Simulation summary

According to DFT (LDA), a ZnMg2(001) slab [C2/m, No. 12] (7.1 Å thin film) (remark: doubtful: it includes the strain energy of another functional's geometry) has a surface energy γ of 0.98 J m⁻².

At the DFT (LDA) level, the (0001) surface of β-Si3N4 [P63/m] (7.2 Å film) shows a surface energy γ of 3.14 J m⁻². Measurements on Si3N4 (phase not stated) find a mean surface energy of 1.8 J/m² (clean powder).

At the PW91 level, a (110) slab of pretulite (scandium phosphate) (9.4 Å thin film) (remark: doubtful: it includes the strain energy of another functional's geometry) shows a surface energy γ of 0.75 J m⁻².

According to PW91, an In3PAs2(010) slab [Imm2, No. 44] (6.4 Å thin film) (remark: doubtful: it includes the strain energy of another functional's geometry) has a surface energy γ of 0.53 J m⁻².

According to DFT-PBEsol, a Sn2ZnNi(10-10) slab [P-3m1, No. 164] (7.2 Å thin film) has a surface energy γ of 1.00 J m⁻².

At the MACE-MPA-0+D3(BJ) (machine-learned potential) level, a zirconia(100) slab [Pca2_1, No. 29] (5.3 Å thin film) (remark: doubtful: the cells may differ in a second way, such as a distortion that only some of them made, so their differences needn't come from the stated change) shows a surface energy γ of 1.28 J m⁻². Experiment gives ZrO2 (monoclinic, P21/c) a mean surface energy of 1.9 J/m² (surface enthalpy, derived from calorimetric data).

At the PET-OMAD-S (machine-learned potential) level, an AlScN2(11-20) slab [P3m1, No. 156] (5.0 Å thin film) shows a surface energy γ of 1.66 J m⁻².

At the DFT (LDA) level, a MoNbAs2(100) slab [Imm2, No. 44] (10.0 Å thin film) shows a surface energy γ of 2.33 J m⁻².